crystal  case  functional  remark  result
an isolated pair of neutral O and Os atoms  lowest electronic state found, classical scattering by the repulsive part of the potential, Os striking O at rest, by laboratory energy  scalar-relativistic r2SCAN  not checked against measurements  stopping cross section due to elastic nuclear collisions at 1289 eV 498 eV Å²; stopping cross section due to elastic nuclear collisions at 3867 eV 959 eV Å²; stopping cross section due to elastic nuclear collisions at 12890 eV 1720 eV Å²; stopping cross section due to elastic nuclear collisions at 38670 eV 2520 eV Å²
isolated system of one neutral hydrogen atom and one neutral zinc atom  lowest-energy state found, classical scattering from the repulsive branch, Zn incident on H at rest, as a function of laboratory energy  scalar-relativistic r2SCAN  not checked against measurements  stopping cross section due to elastic nuclear collisions at 6586 eV 150 eV Å²; stopping cross section due to elastic nuclear collisions at 19758 eV 206 eV Å²; stopping cross section due to elastic nuclear collisions at 65861 eV 251 eV Å²; stopping cross section due to elastic nuclear collisions at 197583 eV 231 eV Å²
isolated system of one neutral argon atom and one neutral iron atom  lowest-energy state found, classical scattering from the repulsive branch, Ar incident on Fe at rest, as a function of laboratory energy  scalar-relativistic r2SCAN  not checked against measurements  stopping cross section due to elastic nuclear collisions at 172 eV 259 eV Å²; stopping cross section due to elastic nuclear collisions at 515 eV 452 eV Å²; stopping cross section due to elastic nuclear collisions at 1715 eV 792 eV Å²; stopping cross section due to elastic nuclear collisions at 5146 eV 1120 eV Å²
an isolated pair of neutral Ag and Ta atoms  lowest electronic state found, classical scattering by the repulsive part of the potential, Ag striking Ta at rest, by laboratory energy  scalar-relativistic r2SCAN  not checked against measurements  stopping cross section due to elastic nuclear collisions at 160 eV 378 eV Å²; stopping cross section due to elastic nuclear collisions at 479 eV 747 eV Å²; stopping cross section due to elastic nuclear collisions at 1596 eV 1470 eV Å²; stopping cross section due to elastic nuclear collisions at 4788 eV 2510 eV Å²
isolated system of one neutral technetium atom and one neutral cadmium atom  lowest-energy state found, classical scattering from the repulsive branch, Cd incident on Tc at rest, as a function of laboratory energy  scalar-relativistic r2SCAN  not checked against measurements  stopping cross section due to elastic nuclear collisions at 215 eV 547 eV Å²; stopping cross section due to elastic nuclear collisions at 644 eV 1030 eV Å²; stopping cross section due to elastic nuclear collisions at 2148 eV 1960 eV Å²; stopping cross section due to elastic nuclear collisions at 6445 eV 3230 eV Å²
isolated system of one neutral zinc atom and one neutral tungsten atom  lowest-energy state found, classical scattering from the repulsive branch, Zn incident on W at rest, as a function of laboratory energy  scalar-relativistic r2SCAN  not checked against measurements  stopping cross section due to elastic nuclear collisions at 136 eV 230 eV Å²; stopping cross section due to elastic nuclear collisions at 407 eV 441 eV Å²; stopping cross section due to elastic nuclear collisions at 1356 eV 844 eV Å²; stopping cross section due to elastic nuclear collisions at 4067 eV 1430 eV Å²
isolated system of one neutral zirconium atom and one neutral platinum atom  lowest-energy state found, classical scattering from the repulsive branch, Pt incident on Zr at rest, as a function of laboratory energy  scalar-relativistic r2SCAN  not checked against measurements  stopping cross section due to elastic nuclear collisions at 314 eV 670 eV Å²; stopping cross section due to elastic nuclear collisions at 942 eV 1360 eV Å²; stopping cross section due to elastic nuclear collisions at 3139 eV 2680 eV Å²; stopping cross section due to elastic nuclear collisions at 9416 eV 4470 eV Å²
an isolated pair of neutral Zn and Ta atoms  lowest electronic state found, classical scattering by the repulsive part of the potential, Zn striking Ta at rest, by laboratory energy  scalar-relativistic r2SCAN  not checked against measurements  stopping cross section due to elastic nuclear collisions at 136 eV 230 eV Å²; stopping cross section due to elastic nuclear collisions at 408 eV 442 eV Å²; stopping cross section due to elastic nuclear collisions at 1361 eV 849 eV Å²; stopping cross section due to elastic nuclear collisions at 4084 eV 1440 eV Å²
isolated system of one neutral zinc atom and one neutral cadmium atom  lowest-energy state found, classical scattering from the repulsive branch, Cd incident on Zn at rest, as a function of laboratory energy  scalar-relativistic r2SCAN  not checked against measurements  stopping cross section due to elastic nuclear collisions at 272 eV 561 eV Å²; stopping cross section due to elastic nuclear collisions at 816 eV 1070 eV Å²; stopping cross section due to elastic nuclear collisions at 2719 eV 1910 eV Å²; stopping cross section due to elastic nuclear collisions at 8158 eV 3070 eV Å²
isolated system of one neutral arsenic atom and one neutral rhodium atom  lowest-energy state found, classical scattering from the repulsive branch, As incident on Rh at rest, as a function of laboratory energy  scalar-relativistic r2SCAN  not checked against measurements  stopping cross section due to elastic nuclear collisions at 173 eV 368 eV Å²; stopping cross section due to elastic nuclear collisions at 518 eV 720 eV Å²; stopping cross section due to elastic nuclear collisions at 1728 eV 1300 eV Å²; stopping cross section due to elastic nuclear collisions at 5184 eV 2080 eV Å²
isolated system of one neutral selenium atom and one neutral rhodium atom  lowest-energy state found, classical scattering from the repulsive branch, Rh incident on Se at rest, as a function of laboratory energy  scalar-relativistic r2SCAN  not checked against measurements  stopping cross section due to elastic nuclear collisions at 230 eV 499 eV Å²; stopping cross section due to elastic nuclear collisions at 691 eV 983 eV Å²; stopping cross section due to elastic nuclear collisions at 2303 eV 1800 eV Å²; stopping cross section due to elastic nuclear collisions at 6909 eV 2840 eV Å²
an isolated pair of neutral Se and Br atoms  lowest electronic state found, classical scattering by the repulsive part of the potential, Se striking Br at rest, by laboratory energy  scalar-relativistic r2SCAN  not checked against measurements  stopping cross section due to elastic nuclear collisions at 199 eV 433 eV Å²; stopping cross section due to elastic nuclear collisions at 596 eV 790 eV Å²; stopping cross section due to elastic nuclear collisions at 1988 eV 1420 eV Å²; stopping cross section due to elastic nuclear collisions at 5965 eV 2240 eV Å²